G0W0@ωB97X-D3(BJ)//ωB97X-D3(BJ) predicts that gaseous MoCpCl2 (name: dichloro(cyclopentadienyl)molybdenum) (remark: not checked against measurements) has a binding energy of occupied level 19 counted down from the HOMO, degenerate levels counted once of 19.3 eV, a binding energy of occupied level 20 counted down from the HOMO, degenerate levels counted once of 23.5 eV, a binding energy of occupied level 21 counted down from the HOMO, degenerate levels counted once of 23.6 eV, a binding energy of occupied level 22 counted down from the HOMO, degenerate levels counted once of 23.7 eV, a binding energy of occupied level 23 counted down from the HOMO, degenerate levels counted once of 23.9 eV and a binding energy of occupied level 24 counted down from the HOMO, degenerate levels counted once of 28.3 eV.

LC-ωPBE-D3(BJ)/SMD//B3LYP-D4 gives the aqueous Ge-H bond oxidation of GeH3-H by H2O2 (with NH3) (3 further explicit waters, etchant at 1 mol/L, its parts already together, one-step oxidation) (remark: this method missed its lab check; the change with temperature is unreliable; B3LYP-D4 and ωB97M-V disagree, so the saddle may be misplaced; ωB97M-V's barriers for Ge and SiGe are far above those from measured etch rates) a lg(k/s⁻¹) per bond from Eyring theory at 80 °C and c(preassociated etchant) = 1 mol/L of -15.9.

transition-state theory with Eckart tunneling on ωB97M-V//ωB97X-D3(BJ) gives the gas-phase protolysis Ni(CH2CHCH2)Cp + CH3CH2OH → Ni(CH3CH2O)Cp + CH3CHCH2 (remark: this method missed its lab check on rates; needs a change of spin, so may be far slower; another path, which needs no crossing of spins, may set the rate) a log10 of the reactive fraction of collisions (spin-triplet route, 100 °C, infinite-pressure limit) of -12.4, a log10 of the reactive fraction of collisions (spin-triplet route, 200 °C, infinite-pressure limit) of -10.9, a log10 of the reactive fraction of collisions (spin-triplet route, 300 °C, infinite-pressure limit) of -9.9 and a log10 of the reactive fraction of collisions (spin-triplet route, 400 °C, infinite-pressure limit) of -9.1.

r2SCAN+rVV10 gives antipolar orthorhombic Pbca Hf0.5Zr0.5O2 with cation fractions of 12.5% lanthanum and 6.25% molybdenum (stress-free, one quasi-random Hf13Zr13La4Mo2O64 cell) an average Bader charge per La atom of 2.15 e, an average Bader charge per Hf atom of 2.73 e, an average Bader charge per Zr atom of 2.68 e, an average Bader charge per Mo atom of 2.83 e and an average Bader charge per O atom of -1.32 e.